Q: What does harmonic transition-state theory on r²SCAN+rVV10//rev-vdW-DF2 give for cleavage of CH3NH* into CH3N* + H* on a D0₂₃ ZrAl3(110) slab terminated by Al (remark: the same calculation in rev-vdW-DF2 missed its lab check on barriers)?
A: The log10 of the forward rate constant in s⁻¹ at 200 °C is -1.0, the log10 of the forward rate constant in s⁻¹ at 300 °C is 1.5, the log10 of the forward rate constant in s⁻¹ at 400 °C is 3.2 and the log10 k_b (s⁻¹ per site, unit coverages) at 300 °C is 2.9.

Task: estimate the RPBE result for indium nitride (No. 186) (wurtzite, (10-10)[-12-10] shear, all other stress components relaxed).
Answer: τ_true(γ = 1.4%) 0.74 GPa, τ_true(γ = 3.5%) 1.84 GPa, τ_true(γ = 7%) 3.61 GPa, τ_true(γ = 10.5%) 5.22 GPa, τ_true(γ = 14%) 6.65 GPa and τ_true(γ = 17.5%) 7.76 GPa

Task: estimate the r2SCAN meta-GGA result for V-substituted InGaZnO4 (R3m, 11.1% of the Zn sublattice, 1.4×10²¹ cm⁻³) (layered Ga/Zn ordering, periodically repeated neutral impurities, r2SCAN lattice of the pure host crystal, spin-orbit coupling not included) (remark: not checked against measurements).
Answer: change in energy with doping of the lowest level split from the top of the valence band, for majority spin -0.187 eV, spectral weight of the lowest level of the split valence band edge (majority spin) 69 %, doping-induced shift of the second-lowest level of the split valence band edge (majority spin) 4.058 eV and VBM spectral weight in the second lowest of its split levels (majority spin) 14 %

Q: What does r²SCAN+rVV10 give for an adsorbed molybdenum cluster of 6 atoms on clean α-MoO3(010) (most stable of the structures adsorbed flat)?
A: The net spin magnetisation of the cluster by Hirshfeld partitioning is 0.1 Bohr magnetons.

Q: What does ωB97M-V//ωB97X-D3(BJ) give for the gas-phase ligand transfer SiH2F2 + SiH4 → SiH3F + SiH3F (remark: not checked against measurements)?
A: The enthalpy of the singlet transition state relative to the separated reactants at 298 K is 161.9 kJ/mol.

Task: estimate the ωB97M-V//ωB97X-D3(BJ) result for the gas-phase dissociative ionization e⁻ + Cr(C2H4)(CO)4 → Cr(C2H4)(CO)3 + CO⁺ + 2 e⁻ (remark: not checked against measurements).
Answer: thermodynamic threshold (T = 0 K) 15.72 eV

Q: What does transition-state theory with Eckart tunneling on ωB97M-V//ωB97X-D3(BJ) give for the gas-phase protolysis SiCl3NH2 + NH3 → SiCl2(NH2)2 + HCl (remark: this method missed its lab check on rates)?
A: The log₁₀ of the rate coefficient in cm³ molecule⁻¹ s⁻¹ at 100 °C in the high-pressure limit is -19.3, the log₁₀ of the rate coefficient in cm³ molecule⁻¹ s⁻¹ at 200 °C in the high-pressure limit is -18.2, the log₁₀ of the rate coefficient in cm³ molecule⁻¹ s⁻¹ at 300 °C in the high-pressure limit is -17.5 and the log₁₀ of the rate coefficient in cm³ molecule⁻¹ s⁻¹ at 400 °C in the high-pressure limit is -17.0.

Q: What does LAK on r²SCAN geometries give for a Ga atom (neighbours O at 1.86, 1.96, 1.97 and 2.31 Å; H at 1.55 Å; nearest metal Zn at 2.84 Å; 1.55 Å from the defect) at an O vacancy holding two H (charge 0; as two H on metals; the missing O was bonded to 1 In and 2 Ga; nearest metals Ga at 2.0 Å, Ga at 2.2 Å, In at 2.7 Å, In at 3.4 Å and In at 3.6 Å) in amorphous In-Ga-Zn oxide (In:Ga:Zn = 3:1:1) (remark: such values missed their lab check; a learned potential made the glass)?
A: The ⁷¹Ga NMR quadrupolar coupling parameter C_Q is -35.4 MHz and the asymmetry parameter η of the electric field gradient tensor is 0.35.

Task: estimate the HSE06 ΔSCF on r²SCAN+rVV10 geometries result for a C atom (bonded to 3 H and Si; one of 3 alike) of intact adsorbed SiMe3Cl on wurtzite ZnO(10-10) bearing 11.9 F per nm² after fluorination (adsorbed at an areal density of 0.75/nm²) (remark: its lab check passed, but had no case like this; the surface is metastable, as it has a lower form; at best metastable, as a reacted form is lower; a bond of the surface opens).
Answer: C 1s core-level binding energy (CLBE, from the surface's pre-adsorption vacuum level, aligned to one measured peak) 290.84 eV

Task: estimate the DD-RSH-CAM result for K on Ga's site in zinc-blende GaP (F-43m).
Answer: charge-state transition level (-2/-1) referenced to the VBM 1.30 eV and charge-state transition level (-2/-1) under the CBM 1.02 eV

Q: What does HSE06-D3(BJ) give for the band of the torsion of OH bonded to Si (one mode per cell) at the reacting site after the step O-H* + HfI4 → O-HfI3* + HI on low-cristobalite SiO2(101) (single-silanol coverage: 4.9 nm⁻²) (lateral cell size 1.6 nm²) (remark: such values missed their lab check in r2SCAN+rVV10; the product may have lower forms)?
A: The harmonic vibrational wavenumber ν̃ is 466 cm-1.

Task: estimate the TASK result for interstitial H near the interface of SiO2 on relaxed Si0.25Ge0.75(001) (z = 8.6 Å into Si0.25Ge0.75 from interface 1, at charge +1 1 Ge and 1 Si neighbours, at charge -1 1 Si neighbours) (remark: one site in one model; shallow levels aren't counted).
Answer: charge state with minimum formation energy at the Si0.25Ge0.75 VBM 1 e and stable defect charge state at E_F = E_C of Si0.25Ge0.75 -1 e

Q: What does TASK give for an O vacancy with added N near the interface of amorphous HfO2 on amorphous In2O3 (5.4 Å into the amorphous HfO2 from interface 1) (remark: one site in one model; shallow levels aren't counted; the passivant doesn't stay bonded at the defect; the defect moves or rebonds away from this site; a nearby site is lower; a lower state of another sort isn't counted; includes a wider rearrangement of the stack; a more oxidized form may be more stable)?
A: The equilibrium trap charge state with E_F at E_v of a-In2O3 is 5 e.

Task: estimate the harmonic transition-state theory on rev-vdW-DF2 result for the surface step Ru(hfac)* + H* → Ru* + Hhfac* on Ru(0001) (Hhfac: hexafluoroacetylacetone (enol), hfac: hexafluoroacetylacetonate) (remark: this method missed its lab check on barriers; the barrier may be far too high, as the path may not begin at the reactant's lowest pose; an earlier saddle may be higher).
Answer: log10 of the forward rate constant in site⁻¹ s⁻¹ at 200 °C and unit coverages -1.1, log10 of the forward rate constant in site⁻¹ s⁻¹ at 300 °C and unit coverages 1.5, log10 of the forward rate constant in site⁻¹ s⁻¹ at 400 °C and unit coverages 3.4 and log10 k_b (s⁻¹ per site, unit coverages) at 300 °C 5.2

Task: estimate the r²SCAN-D4/SMD//B3LYP-D4 result for the cleavage by aqueous HCl of the Ti–N bond in a Ti(OH)3-NHTi(OH)3 cluster modeling the oxidized surface of titanium nitride (via initial addition of the incoming ligand to the metal, 1 M etchant as a preformed complex, 3 added explicit waters) (remark: this method missed its lab check; rough, as its top isn't a saddle; the metal has fewer neighbors than in many solids, so may react far more easily than its film; the metal may hold too few waters; ωB97M-V's barriers on metals are below measured ones; forms with a further bridge, which can be much lower, were left out).
Answer: activation free energy at 25 °C (largest rise from the reactants or any earlier minimum) 22.5 kJ/mol and per-bond log10 TST rate (rate in s⁻¹) for 1 M preassociated etchant at T = 25 °C 8.8

Task: estimate the DD-RSH-CAM result for Rh incorporated on the Zn sublattice in sphalerite zinc selenide.
Answer: zero-phonon transition energy for hole capture by the q = -1 defect 2.22 eV, relaxation energy E_rel (hole capture, initial charge -1) 0.40 eV, avg. phonon energy (h⁺ capture at q = -1) 18 meV, lower limit on the Huang–Rhys factor for hole capture by a center of charge -1 21.9, classical activation energy for non-radiative capture of a hole by the defect with charge -1 2.12 eV and PL band maximum ħω_max for radiative capture of a VBM hole in charge state -1 1.83 eV

Task: estimate the r²SCAN on HSE06 geometries result for a substitutional O impurity paired with a substitutional Sn impurity in carbon (No. 227) (charge -1, spin 1/2, about C1 symmetry, nucleus: C with 4 C at 1.52 to 1.55 Å, 2.3 Å from the atom with the most spin).
Answer: local spin population from Voronoi analysis 0.020 electrons

Q: What does transition-state theory on RPBE with PBEsol's prefactor give for a single adatom of Pd at a step of type A (square microfacet) on Rh(111) (remark: the same calculation in r2SCAN+rVV10 missed its lab check on barriers; the prefactor is assumed, and may be tenfold off)?
A: The frequency per pathway of exchange descent at the step edge at 25 °C is 0.42 s⁻¹, the frequency per pathway of exchange descent at the step edge at 100 °C is 140 s⁻¹, the frequency per pathway of exchange descent at the step edge at 250 °C is 110000 s⁻¹ and the frequency per pathway of exchange descent at the step edge at 400 °C is 4.4e+06 s⁻¹.

Q: What does DD-PBE0 on HSE06 geometries give for C incorporated on the O sublattice paired with Ti incorporated on the Hf sublattice in baddeleyite-type hafnium oxide (defect charge +1, S = 1/2, O position (3 × Hf, d_avg = 2.08 Å), ~C1 point symmetry) (remark: this charge is never the stable one)?
A: The combined contribution of all carbon atoms to the net spin magnetisation is 0.61 electrons, the combined contribution of all hafnium atoms to the net spin magnetisation is 0.06 electrons, the combined contribution of all oxygen atoms to the net spin magnetisation is 0.25 electrons and the combined contribution of all titanium atoms to the net spin magnetisation is 0.09 electrons.

Q: What does r2SCAN meta-GGA give for PtAl2 (Fm-3m) (fluorite-type structure, in shear on (110) along [1-10], other stresses relaxed) (remark: past the first instability in r2SCAN)?
A: The smallest aluminum–aluminum separation at maximum stress between atoms that were neighbours at zero strain is 2.5 Å, the longest Al–Al bond length at peak stress (bonds as defined in the unstrained crystal) is 3.69 Å, the smallest platinum–aluminum separation at maximum stress between atoms that were neighbours at zero strain is 2.55 Å and the max. Pt-Al interatomic distance at max. stress (zero-strain neighbor list) is 2.73 Å.

Task: estimate the DD-PBE0 on HSE06 geometries result for Cd incorporated on the Ga sublattice paired with In incorporated on the Ga sublattice in wurtzite gallium nitride (No. 186) (spin-1 center in the +1 charge state, symmetry close to C1).
Answer: combined contribution of all cadmium atoms to the net spin magnetisation 0.07 electrons, combined contribution of all gallium atoms to the net spin magnetisation -0.06 electrons, combined contribution of all indium atoms to the net spin magnetisation 0.00 electrons and combined contribution of all nitrogen atoms to the net spin magnetisation 1.99 electrons

Task: estimate the HISS result for an interstitial H atom in tungstenite (tungsten disulfide) (No. 194) (total magnetic moment 1 μB for q = 0 and 0 μB for q = -1) (remark: such values missed their lab check).
Answer: Franck–Condon energy E_FC in final charge state 0, from the ground-state geometry of initial charge state -1 0.12 eV, mean number of phonons emitted (Huang–Rhys factor) on relaxing in charge state 0 from the charge -1 geometry 5.9, effective phonon frequency ħΩ for charge state 0 in the 0/-1 configuration coordinate diagram 20 meV, Franck–Condon energy E_FC in final charge state -1, from the ground-state geometry of initial charge state 0 0.15 eV, mean number of phonons emitted (Huang–Rhys factor) on relaxing in charge state -1 from the charge 0 geometry 6.4 and effective phonon frequency ħΩ for charge state -1 in the 0/-1 configuration coordinate diagram 23 meV

Q: What does DD-PBE0 on HSE06 geometries give for Al incorporated on the Si sublattice paired with Al incorporated on the Si sublattice in 3C-silicon carbide (No. 216) (3C polytype, charge -1, spin 1/2, about C2v symmetry, nucleus: C with 4 Si at 1.88 to 1.90 Å, 6.17 Å from the atom with the most spin, mean of 2 alike)?
A: The isotropic HFCC for ¹³C is 3.73 MHz, the anisotropic ¹³C HFC A_aniso (A∥ = A_iso + 2A_aniso) is 2.68 MHz and the local spin population from Voronoi analysis is 0.023 electrons.

Task: estimate the PBEsol on r²SCAN+rVV10 geometries result for a shorted capacitor of polar (Pca21) Hf0.5Zr0.5O2 (001) between Ta-ended TaN(111) electrodes (10 cation planes thick, ordered alloy, rock-salt TaN strained to fit the film, abrupt single-domain model, polarization counted from cubic fluorite) (remark: not checked against measurements; an electrode reconstructed).
Answer: E_z in the film (+z along the out-of-plane polarization) 3.1 MV/cm

Q: What does HSE06 hybrid DFT give for P incorporated on the Si sublattice paired with an interstitial H atom in sinoite (disilicon dinitride oxide) (most stable geometry for each charge state) (remark: not checked against measurements)?
A: The relaxation volume in charge state -2 with the Fermi level at the valence band maximum is 17.1 Å³, the relaxation volume (charge state -2, electron reservoir at the CBM) is -1.4 Å³, the change in formation energy per unit tensile biaxial strain in the (001) plane for charge state -2 with the Fermi level at the valence band maximum is -232 meV/% and the strain derivative of the defect formation energy under uniaxial tension along [100], charge state -2, Fermi level at the VBM is -109 meV/%.

Task: estimate the r²SCAN+rVV10 result for the reaction HfCl3* + F* + HCl(g) → HfCl4* + HF(g) at a top Hf atom (originally bonded to 6 F; already out on the surface, 6.3 Å from its lattice site) on fluorinated (-111)-oriented slab of monoclinic HfO2 with 18.3 × 10¹⁴ fluorine atoms per cm² (restructured surface, 1.31 nm² supercell) (remark: not checked against measurements; a state may be metastable; includes a rearrangement of the surface; the surface has many rebuilt forms, and lower ones may exist; the surface is metastable, as it has a lower form).
Answer: reaction energy ΔE for taking up the ligand 0.47 eV

Task: estimate the r2SCAN meta-GGA result for a Ga atom (bonded to 4 O; 2.92 Å from the defect) at interstitial H (charge -1; as a hydroxyl; nearest metals Ga at 2.3 Å, Ga at 2.5 Å, In at 2.5 Å, Ga at 2.9 Å and In at 3.0 Å) in amorphous In-Ga-O with In:Ga = 1:2 (remark: not checked against measurements; a learned potential made the glass; metals trap two of the electrons, and in HSE06 such forms are almost never as stable as charge +1; includes a lasting rearrangement of the glass; without the cell's charged background, about 0.2 eV higher per unit of positive charge; with the core hole its sign may differ).
Answer: initial-state Ga 1s core-level binding energy shift relative to the Ga average in the defect-free film 0.26 eV and initial-state chemical shift of the Ga 1s XPS binding energy from the same atom's defect-free value 0.25 eV

Q: What does LAK on r²SCAN geometries give for an O atom (bonded to 3 Ga at 1.86 to 1.87 Å) in amorphous Ga-Zn-O with Ga:Zn = 5:1 (pristine structure from quench run 8) (remark: such values missed their lab check; a learned potential made the glass)?
A: The oxygen-17 quadrupolar coupling C_Q is 4.73 MHz.

Q: What does r2SCAN meta-GGA give for interfacial Au in the coincidence cell of Cu(111) on Ta-terminated trigonal Ta2N(0001) (solute coverage 1 atom per 0.72 nm², 13:9 coincidence cell, 13.9° rotation, Ta2N strained -1.2% and -1.2%) (remark: this method missed its lab check; an idealized interface, with no sites tried inside the Ta2N; the conductor would break within itself first)?
A: The change in Griffith work of interfacial separation per solute atom (Rice-Wang, negative if embrittling), solute on the Ta2N fracture surface is -0.68 eV and the solute-induced change in the work of separation per unit area, with the solute left on the Ta2N fracture surface is -0.15 J/m².

Task: estimate the B3LYP-D4/C-PCM result for the intermediate in the aqueous cleavage of the Si-N bond of Si(CH2SiH3)(OH)2-NHSiH3 (a cluster model of SiCN) by HF with H3PO4 (3 further explicit waters, etchant at 1 mol/L, its parts already together, associative path; at this point: adduct).
Answer: r(Si–N_leaving) 2.043 Å, d(Si–F) of the new bond 1.712 Å and new bond–leaving group bond angle 174 °

Task: estimate the RPBE on r²SCAN geometries result for Sb migration by the vacancy mechanism in ZrB2 (P6/mmm) (on Zr's site, paired with a vacancy of Zr, rich limits set by the pure elements or spontaneous vacancies, ignoring other compounds) (remark: the same calculation in r2SCAN missed its lab check; may not be converged with the cell's size; an upper bound; diffusion in real samples may be far faster).
Answer: Q with thermal equilibrium vacancies (Zr-rich limit) 9.21 eV and Q with thermal equilibrium vacancies (B-rich limit) 6.22 eV

Q: What does HSE06-D3//r²SCAN+rVV10 give for RuCp2 adsorbed on bare anatase TiO2(001) (0.78 intact molecules per nm²) (remark: not checked against measurements; the real surface's reconstruction is left out; the surface is metastable, as it has a lower form; a bond of the surface opens)?
A: The adsorption energy, negative when adsorption is favourable is -1.02 eV.